Compound & Symmetry & Method & Result \\
\hline
tetragonal NaBiWMoO₈ & I4̄, #82 & r²SCAN & 6s-projected electron count per Bi site in the occupied bands 1.8; DOS-weighted average of E − E_VBM over occupied Bi 6s states -7.98 eV; 6p-projected electron count per Bi site in the occupied bands 1.1; DOS-weighted average of E − E_VBM over occupied Bi 6p states -4.32 eV; 5d-projected electron count per W site in the occupied bands 3.1; DOS-weighted average of E − E_VBM over occupied W 5d states -4.19 eV \\
Rb2MgNp2S6 & C2/m & r²SCAN+rVV10 & 4p-projected electron count per Rb site in the occupied bands 6.0; DOS-weighted average of E − E_VBM over occupied Rb 4p states -10.53 eV; 6d-projected electron count per Np site in the occupied bands 2.3; 5f-projected electron count per Np site in the occupied bands 3.9; DOS-weighted average of E − E_VBM over occupied Np 5f states -0.66 eV; 3p-projected electron count per S site in the occupied bands 4.8 \\
tetragonal YMgSn₂ & P4/mmm, #123 & r²SCAN & 4d-projected electron count per Y site in the occupied bands 2.5; centroid of the occupied Y 4d PDOS (EF = 0) -2.49 eV; 5s-projected electron count per Sn site in the occupied bands 1.5; centroid of the occupied Sn 5s PDOS (EF = 0) -7.51 eV; 5p-projected electron count per Sn site in the occupied bands 3.0; centroid of the occupied Sn 5p PDOS (EF = 0) -2.86 eV \\
PdAu3In2 & C2/m & r²SCAN & 4d-projected electron count per Pd site in the occupied bands 9.4; centroid of the occupied Pd 4d PDOS (EF = 0) -3.23 eV; 5d-projected electron count per Au site in the occupied bands 9.7; centroid of the occupied Au 5d PDOS (EF = 0) -4.50 eV; 5s-projected electron count per In site in the occupied bands 1.2; centroid of the occupied In 5s PDOS (EF = 0) -5.98 eV \\
monoclinic TlUO₃F & P2₁/m, #11 & r²SCAN & 5f-projected electron count per U site in the occupied bands 2.5; DOS-weighted average of E − E_VBM over occupied U 5f states -1.99 eV; 2p-projected electron count per O site in the occupied bands 4.4; DOS-weighted average of E − E_VBM over occupied O 2p states -2.43 eV; 2p-projected electron count per F site in the occupied bands 5.5; DOS-weighted average of E − E_VBM over occupied F 2p states -3.60 eV \\
monoclinic SrPb₂PuO₆ & C2/m, #12 & r²SCAN+U & 6s-projected electron count per Pb site in the occupied bands 1.7; DOS-weighted average of E − E_VBM over occupied Pb 6s states -5.60 eV; 6p-projected electron count per Pb site in the occupied bands 1.0; DOS-weighted average of E − E_VBM over occupied Pb 6p states -2.42 eV; 6d-projected electron count per Pu site in the occupied bands 1.6; DOS-weighted average of E − E_VBM over occupied Pu 6d states -3.90 eV \\
monoclinic Rb₂KInF₆ & - & r²SCAN & 5p-projected electron count per In site in the occupied bands 0.5; DOS-weighted average of E − E_VBM over occupied In 5p states -1.76 eV; 2p-projected electron count per F site in the occupied bands 5.7; DOS-weighted average of E − E_VBM over occupied F 2p states -0.68 eV \\
tetragonal Mg₂RhZn₆ & P4₂/mnm, #136 & r²SCAN & 4d-projected electron count per Rh site in the occupied bands 8.9; centroid of the occupied Rh 4d PDOS (EF = 0) -2.39 eV; 3d-projected electron count per Zn site in the occupied bands 10; centroid of the occupied Zn 3d PDOS (EF = 0) -7.79 eV \\
tetragonal Ba₂Au₃GaSn₄ & P4̄m2, #115 & r²SCAN & 5p-projected electron count per Ba site in the occupied bands 6.0; centroid of the occupied Ba 5p PDOS (EF = 0) -13.83 eV; 5d-projected electron count per Au site in the occupied bands 9.7; centroid of the occupied Au 5d PDOS (EF = 0) -4.87 eV; 4s-projected electron count per Ga site in the occupied bands 1.3; centroid of the occupied Ga 4s PDOS (EF = 0) -6.12 eV \\
Tc2As3 & P-1 & r²SCAN & 4d-projected electron count per Tc site in the occupied bands 6.2; centroid of the occupied Tc 4d PDOS (EF = 0) -2.85 eV; 4s-projected electron count per As site in the occupied bands 1.6; centroid of the occupied As 4s PDOS (EF = 0) -11.67 eV; 4p-projected electron count per As site in the occupied bands 3.3; centroid of the occupied As 4p PDOS (EF = 0) -4.10 eV \\
tetragonal LaMg₂SnGe & I4mm, #107 & r²SCAN & 5p-projected electron count per Sn site in the occupied bands 3.5; centroid of the occupied Sn 5p PDOS (EF = 0) -2.47 eV; 4s-projected electron count per Ge site in the occupied bands 1.6; centroid of the occupied Ge 4s PDOS (EF = 0) -8.69 eV; 4p-projected electron count per Ge site in the occupied bands 3.6; centroid of the occupied Ge 4p PDOS (EF = 0) -2.63 eV \\
orthorhombic BaPbPdF₆ & Aea2, #41 & r²SCAN & 4d-projected electron count per Pd site in the occupied bands 8.4; DOS-weighted average of E − E_VBM over occupied Pd 4d states -1.14 eV; 2p-projected electron count per F site in the occupied bands 5.7; DOS-weighted average of E − E_VBM over occupied F 2p states -3.87 eV \\